Calculated properties

r2SCAN+rVV10 gives Ce2SbTe [P4/mmm] a mass per unit volume of 6.60 g/cm^3, an energy above the convex hull of competing phases of 0 meV atom⁻¹, a cohesive energy of 5.06 eV/atom and a DOS at EF of 0.62 per eV per atom.
HSE06 gives TiMgN2 [R-3m] a magnetic moment per atom of 0.00 Bohr magnetons per atom.
r2SCAN predicts that Os2SrB2 [I4/mmm] has a magnetic moment per atom of 0.00 Bohr magnetons per atom.
r2SCAN gives Bi4P3Te [Pm] a magnetic moment per atom of 0.00 Bohr magnetons per atom.
r2SCAN+rVV10 predicts that the (010) SnCdSbAs surface [Cc] (atoms: as cut) has an ionisation potential from a semi-local functional of 4.89 eV and an electron affinity at the semilocal level of 4.82 eV.
r2SCAN+rVV10 gives AgC4N3 [Ima2] a bulk elastic modulus of 29 GPa.
HSE06 with spin-orbit coupling where it matters, at 300 K gives ordered Mg0.75Zn0.25Se [P-43m] a HSE06 hole DOS mass of 1.76 m_0.
r2SCAN predicts that the (31-2) surface of Sr2AgIn3 [Cm] has a γ_surf of 0.65 J/m².